First-principles data

## hydrogenation of the surface acac ligand to Hacac* by N2H4*, leaving NH2NH*, on Ir(100), Hacac: acetylacetone (enol), acac: acetylacetonate
RPBE//rev-vdW-DF2 results
remark: the barrier may be too low, as DFT didn't follow the whole path
energy barrier measured from the isolated adsorbed reactants: 0.69 eV

## the reaction CH2C(O)CHC(CH2)O* + O* → CH2C(O)CHC(CH)O* + OH* on Rh(100)
RPBE//rev-vdW-DF2 results
energy barrier measured from the isolated adsorbed reactants: 1.29 eV